Simulation summary

crystal & system & theory & remark & result \\
\hline
a-SiOₓ (x = 1.75, Si$_{40}$O$_{70}$ model) & reaction Si-O + HBr → Si-Br + H-O of one molecule with one Si-O bond, one site picked for a low-lying product, d(Si–O) = 1.64 Å, ∠Si–O–Si = 128°, attacked Si bound to 4 O, leaving O to 2 Si & r2SCAN+rVV10 & the glass is a bond-switching model & zero-point correction to the energy of the molecule beside the bond before it reacts (relative to the free gas and the empty glass) 0.06 eV; zero-point correction to the reaction energy (from the free gas and the empty glass) 0.14 eV \\
amorphous SiO$_2$ with one OH group per six Si atoms (Si$_{36}$O$_{75}$H$_6$ model) & reaction Si-O + H2S → Si-SH + H-O of one molecule with one Si-O bond, single 1.63 Å bond picked for low TS energy, attacked Si 4-fold coordinated by O, leaving O 2-fold coordinated by Si, bond angle at that O 136° & r2SCAN+rVV10 & the glass is a bond-switching model & zero-point correction to the energy of the molecule beside the bond before it reacts (relative to the free gas and the empty glass) 0.08 eV; zero-point correction to the transition-state energy (relative to the free gas and the empty glass) -0.01 eV; zero-point correction to the reaction energy (from the free gas and the empty glass) 0.14 eV \\
glassy GeSe$_2$ & reaction Se-Se + HCl → Se-Cl + H-Se of one molecule with one Se-Se bond, at one 2.4 Å bond picked for a low transition state, with the attacked Se bonded to 1 Ge and 1 Se, and the leaving Se to 1 Ge and 1 Se at an angle of 94° to the bond & r2SCAN+rVV10 & a learned potential made the glass & zero-point correction to the energy of the molecule beside the bond before it reacts (relative to the free gas and the empty glass) 0.04 eV; zero-point correction to the reaction energy (from the free gas and the empty glass) 0.05 eV \\